First-principles data

With r²SCAN+rVV10, we obtain for the (011) surface of AsPO4 in Pnma a surface energy of 0.68 J/m².
With PBEsol, we obtain for the Mg2Ni7(010) surface in C2/m, monoclinic a surface energy of 1.94 J/m².
Calculations on the (02-21) surface of Mg2Sc3CrS8 in R-3m with r2SCAN (remark: may be polar) yield a surface energy of 0.79 J/m².
Calculations on the PtCrSbO6(100) surface in P42nm, tetragonal with r²SCAN+U yield a surface energy of 1.70 J/m².
Calculations on the Rb3BAs2(11-1) surface in C2/c, monoclinic with r2SCAN yield a surface energy of 0.20 J/m².
With r2SCAN, we obtain for the Ba2MnO4(001) surface in I4/mmm, tetragonal a surface energy of 0.36 J/m².
Calculations on the NbCu2(10-10) surface in P6/mmm, hexagonal with r2SCAN yield a surface energy of 2.54 J/m².
Calculations on the cubic perovskite lead titanate(310) surface with r2SCAN yield a surface energy of 0.91 J/m².
With r2SCAN, we obtain for the (201) surface of Mn3Ga4 in C2/m a surface energy of 1.21 J/m².
Calculations on the SrSi7P10(01-1) surface in P1, triclinic with r2SCAN yield a surface energy of 0.79 J/m².
With r2SCAN, we obtain for the PbTi2O6(110) surface in C2/m, monoclinic a surface energy of 0.88 J/m².
Calculations on the ZrSnO4(310) surface in Cmmm, orthorhombic with r2SCAN yield a surface energy of 1.46 J/m².
Calculations on the Zn3BeS4(11-20) surface in R3m, rhombohedral with r2SCAN yield a surface energy of 0.49 J/m².
With r2SCAN, we obtain for the SrLaAu3(010) surface in Cmcm, orthorhombic a surface energy of 0.46 J/m².
Calculations on the CaPbSe2(210) surface in P4/mmm, tetragonal with r²SCAN+rVV10 yield a surface energy of 0.57 J/m².
Calculations on the MgPdTe(210) surface in F-43m, cubic with r2SCAN yield a surface energy of 0.70 J/m².